Calculated properties

| crystal | symmetry | case | functional | remark | result |
|---|---|---|---|---|---|
| NTa | P-6m2 | vacancy-assisted Rh migration, on N's site, paired with a vacancy of N | r2SCAN meta-GGA | this method missed its lab check | activation energy of diffusion at a fixed vacancy concentration 3.08 eV |
| a-In-Ga-O (cation ratio In:Ga = 1:5) | - | H atom (of a hydroxyl; nearest O at 1.013 and 1.61 Å; its O has Ga at 1.88 Å (which has 3 O), Ga at 1.90 Å (4 O)) at an O vacancy holding two H (charge +2; as one H on metal and a hydroxyl; the missing O was bonded to 1 In and 2 Ga; nearest metals Ga at 1.8 Å, Ga at 1.9 Å, In at 2.5 Å, Ga at 3.2 Å and Ga at 3.6 Å) | LAK on r²SCAN geometries | such values missed their lab check, which had only other elements; a learned potential made the glass | ²H QCC (C_Q) 0.163 MHz; η (EFG) 0.17 |
| a-In-Ga-O (cation ratio In:Ga = 1:2) | - | O atom (bonded to 1 In and 2 Ga at 1.86 to 2.21 Å), defect-free, quenched sample 7 | r²SCAN with semicore states | such values missed their lab check; a learned potential made the glass | oxygen-17 quadrupolar coupling C_Q 4.03 MHz |
| amorphous Al2O3 on amorphous In3GaZn2O8 | - | Al atom (bonded to 3 O at 1.71 to 1.78 Å and 1 N at 1.89 Å; bonded to the added N; 0.5 Å into the amorphous Al2O3 from the interface) at an O vacancy with added N (charge +1; 0.1 Å into the amorphous In3GaZn2O8 from the interface) in a stack | r²SCAN ΔSCF on HSE06 geometries | atoms' shifts narrowly missed their lab check; one small model of the interface; the frozen core made Al's shifts 12% off in test molecules | Al 2p chemical shift from the average binding energy in the bulk-like region of the amorphous Al₂O₃ in the absence of the defect 0.28 eV |
| a-In-Ga-O (cation ratio In:Ga = 2:1) | - | In atom (bonded to 5 O; to 6 O without the defect; 2.78 Å from the defect) at interstitial H (charge +1; as a hydroxyl; nearest metals In at 2.5 Å, In at 2.6 Å, In at 2.8 Å, Ga at 2.9 Å and In at 3.0 Å) | HSE06 on r²SCAN geometries | such values missed their lab check, which had only other elements; a learned potential made the glass; includes a lasting rearrangement of the glass | ¹¹⁵In NQCC (C_Q) 247 MHz |
| F on N's site with added H near the interface of Al2O3 on GaN(0001) | - | 0.4 Å into the GaN from interface 1, the Ga face, (0001), of GaN against Al2O3 | TASK | one site in one model; a metastable level in HSE06; the same calculation in HSE06 missed its lab check | energy of the +3/+2 transition level relative to the valence-band edge of GaN 2.10 eV; energy of the +2/+1 transition level relative to the valence-band edge of GaN 0.33 eV |
| a single Sn adatom on monolayer MoSe2 | - | unreacted with the surface | r²SCAN+rVV10 | this method missed its lab check | energy gain on adsorption of an isolated atom, E(slab) + E(free atom) − E(adatom/slab) 1.12 eV |
| elementary step Al(CH₃)₂F* → Al(CH₃)F* + CH₃* on RuAl(110) with mixed Al/Ru termination | - | - | r²SCAN+rVV10//rev-vdW-DF2 | this method puts whole depositions too far uphill; the slab's lower magnetic state isn't used | energy change of the surface reaction, each species adsorbed on its own -0.27 eV |